Simulation summary

## a shorted capacitor of polar (Pca21) HfO2 (001) between Ti-ended TiN(111) electrodes, 8 cation planes thick, rock-salt TiN strained to fit the film, abrupt single-domain model, polarization counted from cubic fluorite, at the interface that the polarization points toward
r2SCAN+rVV10 results
remark: not checked against measurements
areal density of O(film)–Ti(electrode) contacts: 12.7 per nm²
shortest O(film)–Ti(electrode) distance: 1.98 Å
mean separation of film O and electrode Ti atoms in contact across the interface: 2.12 Å
areal density of Hf(film)–Ti(electrode) contacts: 28.0 per nm²
shortest Hf(film)–Ti(electrode) distance: 2.84 Å
mean separation of film Hf and electrode Ti atoms in contact across the interface: 3.30 Å

## short-circuited TiC(001)/KNbO₃(001)/TiC(001) heterostructure with KNbO₃ in the tetragonal P4mm phase, 16 cation planes thick, ending in NbO2 below and KO above, rock-salt TiC strained to fit the film, abrupt single-domain model, polarized toward the top interface, at the interface that the polarization points away from
r2SCAN+rVV10 results
remark: not checked against measurements; the electrode is strained by up to 8.1%
areal density of O(film)–Ti(electrode) contacts: 12.7 per nm²
shortest O(film)–Ti(electrode) distance: 2.18 Å
mean separation of film O and electrode Ti atoms in contact across the interface: 2.19 Å
areal density of Nb(film)–C(electrode) contacts: 6.3 per nm²
shortest Nb(film)–C(electrode) distance: 2.20 Å
mean separation of film Nb and electrode C atoms in contact across the interface: 2.20 Å

## short-circuited TiN(001)/BaTiO₃(001)/TiN(001) heterostructure with BaTiO₃ in the tetragonal P4mm phase, 16 cation planes thick, ending in TiO2 below and BaO above, rock-salt TiN strained to fit the film, abrupt single-domain model, polarized toward the top interface, at the interface that the polarization points away from
r2SCAN+rVV10 results
remark: not checked against measurements; the electrode is strained by up to 6.1%
areal density of O(film)–Ti(electrode) contacts: 12.7 per nm²
shortest O(film)–Ti(electrode) distance: 2.02 Å
mean separation of film O and electrode Ti atoms in contact across the interface: 2.03 Å
areal density of Ti(film)–N(electrode) contacts: 6.4 per nm²
shortest Ti(film)–N(electrode) distance: 2.14 Å
mean separation of film Ti and electrode N atoms in contact across the interface: 2.14 Å

## a shorted capacitor of polar (Pca21) Hf0.5Zr0.5O2 (001) between Ti-ended TiN(111) electrodes, 8 cation planes thick, ordered alloy, rock-salt TiN strained to fit the film, abrupt single-domain model, polarization counted from cubic fluorite, at the interface that the polarization points toward
r2SCAN+rVV10 results
remark: not checked against measurements; the film became distorted at an interface; the film reconstructed here
areal density of O(film)–Ti(electrode) contacts: 22.7 per nm²
shortest O(film)–Ti(electrode) distance: 2.08 Å
mean separation of film O and electrode Ti atoms in contact across the interface: 2.18 Å
areal density of Hf(film)–Ti(electrode) contacts: 12.6 per nm²
shortest Hf(film)–Ti(electrode) distance: 2.86 Å
mean separation of film Hf and electrode Ti atoms in contact across the interface: 3.27 Å